DFT results

## gas-phase reaction Sr(Me-amd)2 → Sr(Me-amd) + Me-amd, Me-amd: N,N'-dimethylacetamidinato
a collision-limit estimate on ωB97M(2)//PBE0-D3(BJ) results
remark: not checked against measurements
log10 of the upper-bound first-order rate constant (s⁻¹) in the high-pressure limit at 200 °C: -23.4
log10 of the upper-bound first-order rate constant (s⁻¹) in the high-pressure limit at 300 °C: -15.8
log10 of the upper-bound first-order rate constant (s⁻¹) in the high-pressure limit at 400 °C: -10.4